{"compound": "carbon-doped oxide (SiCOH) with two CH3 for every three Si (amorphous Si27C18O45H54 model)", "system": "reaction Si-O + NH3 → Si-NH2 + H-O of one molecule with one Si-O bond, for a single Si–O bond of 1.63 Å chosen as representative, the attacked Si having 3 O and 1 C nearest neighbours and the leaving O having 2 Si subtending 148°, molecule adjacent prior to reaction", "method": "r2SCAN+rVV10", "remark": "the glass is a bond-switching model", "Si(attacked)–O(leaving) distance [angstrom]": 1.64, "Si–N distance (attacked atom to the molecule's N) [angstrom]": 3.62, "separation between the incoming molecule's N and the transferred H [angstrom]": 1.02, "leaving O–transferred H separation [angstrom]": 4.20}
{"compound": "amorphous SiO2 network", "system": "reaction Si-O + HF → Si-F + H-O of one molecule with one Si-O bond, product of attack on a representative 1.62 Å Si–O bond, attacked Si initially coordinated by 4 O, leaving O by 2 Si at 128° to that bond", "method": "r2SCAN+rVV10", "remark": "a learned potential made the glass", "Si(attacked)–O(leaving) distance [angstrom]": 2.53, "Si–F distance (attacked atom to the molecule's F) [angstrom]": 1.59, "separation between the incoming molecule's F and the transferred H [angstrom]": 2.66, "leaving O–transferred H separation [angstrom]": 0.97}
{"compound": "OSG (SiCOH) with one methyl group per three Si atoms (modeled as Si30C10O55H30)", "system": "reaction Si-O + HF → Si-F + H-O of one molecule with one Si-O bond, at one 1.63 Å bond picked for a low product, with the attacked Si bonded to 3 O and 1 C, and the leaving O to 2 Si at an angle of 151° to the bond, in the product", "method": "r2SCAN+rVV10", "remark": "the glass is a bond-switching model", "Si(attacked)–O(leaving) distance [angstrom]": 4.14, "Si–F distance (attacked atom to the molecule's F) [angstrom]": 1.61, "separation between the incoming molecule's F and the transferred H [angstrom]": 1.89, "leaving O–transferred H separation [angstrom]": 0.97}
{"compound": "amorphous SiO2 with one OH group to six Si (modelled as Si36O75H6)", "system": "reaction Si-O + NH3 → Si-NH2 + H-O of one molecule with one Si-O bond, at one 1.64 Å bond picked for a low transition state, with the attacked Si bonded to 4 O, and the leaving O to 2 Si at an angle of 120° to the bond, with the molecule beside it, before it reacts", "method": "r2SCAN+rVV10", "remark": "the glass is a bond-switching model", "Si(attacked)–O(leaving) distance [angstrom]": 1.72, "Si–N distance (attacked atom to the molecule's N) [angstrom]": 1.93, "separation between the incoming molecule's N and the transferred H [angstrom]": 1.02, "leaving O–transferred H separation [angstrom]": 2.45}
{"compound": "fluorinated silicate glass (SiOF) containing 7 at.% F (Si36F8O68 cell)", "system": "reaction Si-O + H2 → Si-H + H-O of one molecule with one Si-O bond, with the unreacted molecule near a typical 1.62 Å bond between the Si to be attacked (4 O neighbors) and the leaving O (2 Si neighbors, bond angle 150°)", "method": "r2SCAN+rVV10", "remark": "the glass is a bond-switching model", "Si(attacked)–O(leaving) distance [angstrom]": 1.62, "distance between the attacked Si and the attacking H of the molecule [angstrom]": 4.25, "H···H distance (attacking atom of the molecule to transferred atom) [angstrom]": 0.75, "leaving O–transferred H separation [angstrom]": 5.39}